Calculated properties

According to r2SCAN+D3(BJ), neutral O at an interstitial site (O_i) in HfS6TaZr (space group P312) (27-atom cell) has a largest shift of a host atom of 0.962 Å.
According to r2SCAN+rVV10, neutral C at an interstitial site (C_i) in Pt3Se4 (space group R-3m) (28-atom cell) has a largest shift of a host atom of 0.926 Å.
According to r²SCAN, a neutral Cu vacancy defect (v_Cu) (site 2 of 2) in CuSr (space group Pnma) (32-atom cell) has a largest shift of a host atom of 0.236 Å.
At the r²SCAN level, a neutral native Zn interstitial (Zn_i) in NiPdZn5 (space group P4/mmm) (28-atom cell) shows a largest shift of a host atom of 0.174 Å.